Calculations on Al1 In5 Sb6 (space group No. 115) with r²SCANh+SOC yield a calculated widest gap near the Fermi level of 0.473 eV and a calculated gap between filled and empty levels of 0.473 eV. With HSE06 hybrid DFT, we obtain for neutral indium on the gallium site (site 2 of 3) in Al1 Ga3 In4 P8 (space group No. 6) (simulation box of 32 atoms) a calculated widest gap near the Fermi level of 1.802 eV and a calculated gap between filled and empty levels of 1.802 eV. Calculations on a 2D sheet of Hf1 S3 Se3 Sn2 with HISS yield a calculated widest gap near the Fermi level of 1.645 eV and a calculated gap between filled and empty levels of 1.645 eV. Calculations on sodium at the gadolinium position in hexagonal gadolinium oxide (8.33% Na substitution) with HSE06 hybrid DFT yield a calculated widest gap near the Fermi level of 4.962 eV, a calculated gap between filled and empty levels of 0.000 eV, a net spin moment of the cell of 75 μB and a largest spin moment on one atom of 6.847 μB. In the lab, undoped Gd2O3 (cubic, Ia-3) shows a band gap of 5.4 eV.